First-principles data

Crystal & Space group & Case & Method & Remark & γ$_{surf}$ [J/m2] \\
\hline
EuNiGe3 & I4mm & (100) surface, 8.6 Å film & GGA-PBEsol & - & 0.98 \\
tetragonal intermetallic WCo$_{3}$ & No. 139 & (100)-oriented surface, 8.9 Å thick film & optPBE-vdW & doubtful: it includes the strain energy of another functional's geometry & 3.19 \\
rhombohedral Cd$_{3}$Zn$_{2}$S$_{2}$Te$_{3}$ & No. 160 & (11$\bar{2}$0)-oriented surface, 4.3 Å thick film & HSE & - & 0.14 \\
CaV2O6 & C2/c & (110) surface, 14.0 Å film & GGA-PBEsol & - & 0.39 \\